Compound  Symmetry  Method  Result
BaPdP₂O₈  #148  r²SCAN  energy above hull 2 meV/atom; cohesive energy 5.14 eV/atom; density 4.75 g/cm³
BiTlSiS₄  #14  r2SCAN+rVV10  energy above hull 0.0 meV/atom; cohesive energy 3.80 eV/atom; density 5.38 g/cm³; formation energy with spin-orbit coupling -0.581 eV/atom